First-principles data

Within DFT-HSE06, the point defect Sn_Se in As₂Se₃ (C2/m) (4i site, CN = 3 (As), mean d = 2.64 Å) (remark: this method missed its lab check) is found to have a charge-state transition level (0/2-) referenced to the VBM of 0.71 eV and a charge-state transition level (0/2-) under the CBM of 0.32 eV.